[DFT-HSE06] ZnInGaO4 (R3m, no. 160), substitutional Ag on the Zn site (AgZn), ordered model, charge +1 (remark: its small supercell probably lowers the symmetry): 5th shortest Ag–O interatomic distance = 2.18 Å, Ag–O stretching force constant for the 5th nearest O atom = 3.0 eV/Å²